With r2SCAN, we obtain for a neutral vacant Al site (site 2 of 5) in La2GaAl7 (P-4m2) (30-atom cell) a N(E) within ~0.4 eV of EF of 0.439 states/eV per atom.

Calculations on V2Al3 (C2/m) with r2SCAN yield a unit-cell edge length a of 9.146 Å, a b-axis length of 3.379 Å, a lattice parameter c of 6.425 Å and a conventional unit-cell parameter β of 133.8 degrees.

Calculations on a nanosheet of SnZrO3 (R-3) (3 layers) with LDA yield an EA of 3.0 eV.

Calculations on a neutral vacant O site in Pd6BiO8 (Fm-3m) (30-atom cell) with r2SCAN yield a N(E) within ~0.4 eV of EF of 0.216 states/eV per atom.

Calculations on HfFeCoGa (F-43m) with HSE06 yield a N(E) within ~0.4 eV of EF of 0.018 states/eV per atom.

Calculations on the (101) surface of YScAs (P4/nmm) (3.6 Å film) with r2SCAN yield a work function φ of 3.5 eV.

With r2SCAN, we obtain for Mg at the Bi position in LaCu2BiO2Te2 (P4mm) (1 in 4) a unit-cell edge length a of 4.089 Å, a lattice parameter c of 9.600 Å, an average distance from the dopant site to its 4 nearest neighbors of 2.099 Å and a relative variation of the volume per atom of 0.056 %.

Calculations on the (001) face of Ca3InN3 (Cmcm) (10.0 Å film) with PBEsol yield an ionization potential of 3.6 eV.